DFT results

Formula  Symmetry  System  Method  Volume [Å³/atom]
In5P2As3  Imm2  +1% biaxial strain in the (010) plane  PET-MAD-S 1.6 (machine-learned potential)  28
2H-WSSe  P63mc  +1% biaxial strain in the (0001) plane  PET-OMat-S+D3(BJ) (machine-learned potential)  19
Ag2Cu2Al  R3m  -  BLYP  16
Li$_{3}$VNi$_{3}$O$_{8}$  R-3m  -  PBE  9